We ran rev-vdW-DF2 on the band of the Al-O stretch of O bonded to Al and three Zn (mixed with the motion of the slab's own bonds; one mode per cell) at the reacting site before the step AlMe2* → AlMe* + Me* (earlier: AlMe3 monomer dissociates at its bond to Me) on a-InGaZnO4, bare surface (computational cell 1.2 nm² in area) (remark: one small patch, and a learned potential made the glass) and found that its avg. bond length (stretching bonds) is 1.883 Å. We ran r2SCAN-D4/SMD//B3LYP-D4 with no outer waters on the aqueous conversion of [ReO3(C2H4O2)(OH)] (distorted trigonal bipyramidal, singlet, ligand bound by 1 carboxyl O, protonated at carboxyl O) to [ReO3(C2H3O2)(H2O)] (octahedral, singlet, ligand bound by 2 carboxyl O) (balanced by liquid water; ligand, in any protonation state: acetate) (remark: not checked against measurements) and found that its ΔG°(25 °C) is -3.0 kJ/mol. We ran PBEsol on the band of the Si-O stretch of OH bonded to Si (mixed with the motion of the slab's own bonds; 3 modes per cell) at the reacting site after the step Ga-O-H* + HfCl4 → Ga-O-HfCl3* + HCl (earlier: GaMe3 binds at O-H and loses Me as CH4, then H2O replaces the grafted group's Me with OH, releasing CH4 (twice)) on hydroxylated (101) face of α-cristobalite SiO2 with 4.9 OH nm⁻² present as single silanols (computational cell 1.6 nm² in area) (remark: another conformer than in r2SCAN+rVV10; the product may have lower forms) and found that its avg. bond length (stretching bonds) is 1.636 Å. We ran B2GP-PLYP-D3(BJ)//ωB97X-D3(BJ) on the gas-phase dissociative ionization e⁻ + Ti(NCO)(NMe2)3 → Ti(NCO)(NMe2)2 + NMe2⁺ (rearranged) + 2 e⁻ (remark: not checked against measurements) and found that its thermodynamic threshold (T = 0 K) is 9.38 eV. We ran RPBE//rev-vdW-DF2 on adsorbed CHCHNH2 on Al-terminated Ni2Al3(10-11) (remark: the same calculation in rev-vdW-DF2 missed its lab check) and found that its formation energy referenced to gas-phase CH4, NH3 and H2 is 2.15 eV. When adsorbed SiBr2N(CH3)2 splitting into adsorbed N(CH3)2 and SiBr2 on tetragonal MoSi2(110) with Mo/Si termination is calculated with harmonic transition-state theory on rev-vdW-DF2 (remark: this method missed its lab check on barriers), the base-10 logarithm of the forward reaction rate constant in s⁻¹ at 200 °C is 3.0, the base-10 logarithm of the forward reaction rate constant in s⁻¹ at 300 °C is 4.8, the base-10 logarithm of the forward reaction rate constant in s⁻¹ at 400 °C is 6.0 and the 300 °C reverse rate constant per site at unit coverages, log10(k/s⁻¹) is 2.4. We ran r2SCAN ΔSCF on r2SCAN+rVV10 geometries on an Al atom (in CH3Al; bonded to C, and to 4 Ta of the surface) of the adsorbed product of the step AlMe2* → AlMe* + Me* (earlier: AlMe3 monomer dissociates at its bond to Me) on pristine tantalum (110) substrate (surface coverage 0.81 nm⁻²) (remark: not checked against measurements; the product may have lower forms) and found that its core-level Al 2p3/2 binding-energy shift (relative to Al bonded to 3 C in gaseous AlMe3, after adding the adsorbate-free surface's work function) is -2.54 eV, its initial-state part of the Al 2p3/2 shift (relative to Al bonded to 3 C in gaseous AlMe3, after adding the adsorbate-free surface's work function) is 1.23 eV and its final-state (screening) part of the Al 2p3/2 shift (relative to Al bonded to 3 C in gaseous AlMe3, after adding the adsorbate-free surface's work function) is -3.77 eV. When the reaction SnCl2(g) + H* → SnHCl2* (insertion in a surface bond) at a surface Ge atom on H-terminated Ge(001)-(2×1) (slab model with a 2.56 nm² lateral cell) is calculated with transition-state theory on r2SCAN+rVV10 (remark: not checked against measurements; a lower path may exist), the log rate (base 10, s⁻¹ per free site) with the gas at 1 Torr as the initial state, at 300 °C is -4.9, the log rate (base 10, s⁻¹ per free site) with the gas at 1 Torr as the initial state, at 400 °C is -3.9, the log rate (base 10, s⁻¹ per free site) with the gas at 1 Torr as the initial state, at 500 °C is -3.2, the log₁₀ of the first-order rate constant for reaction from the adsorbed state, in s⁻¹, at 300 °C is 0.5, the log₁₀ of the first-order rate constant for reaction from the adsorbed state, in s⁻¹, at 400 °C is 2.3 and the log₁₀ of the first-order rate constant for reaction from the adsorbed state, in s⁻¹, at 500 °C is 3.7. We ran r2SCAN+rVV10 on r2SCAN geometries on one impact of a neutral 5 eV F atom on fluorinated (-111) facet of m-HfO2 carrying 18.3 F per nm² (normal incidence at 0 K, aimed 0.1 Å off the highest Hf, the path missing an F 1.8 Å above the top by 0.54 Å and a top-level Hf by 0.10 Å, when the force on the projectile is largest) (remark: not checked against measurements; one trajectory, not a mean) and found that its system potential energy measured from that of the unperturbed target and the free projectile is 2.28 eV. We ran optB88-vdW//rev-vdW-DF2 on CoCl2 on Al/Co-terminated CoAl(110) in the presence of preadsorbed CH3 (6.6 × 10¹⁴ cm⁻²) (slab area 0.91 × 10⁻¹⁴ cm² per cell) (remark: the same calculation in rev-vdW-DF2 missed its lab check on clean surfaces; the layer rearranges into a higher form than its reference, and a lower one may exist; it may split as it lands) and found that its coverage-induced change in adsorption energy from the clean surface (positive if weaker) is 0.80 eV. We ran r2SCAN on interstitial Cr in Mo2C [Pbcn] (remark: not checked against measurements) and found that its heat of solution of Cr from bulk chromium is 4.48 eV. When Co diffusion along the Σ17 (410)[001] symmetric tilt grain boundary in fcc Cu is calculated with PBEsol (remark: the same calculation in r2SCAN missed its lab check), the energy of substitutional Co above the most favourable Co configuration there is 0.00 eV, the ΔE(Co_Cu–V_Cu) vs. the lowest-energy Co configuration there is 0.45 eV and the excess energy of interstitial or interstitialcy Co over the most favorable Co state there is 0.26 eV.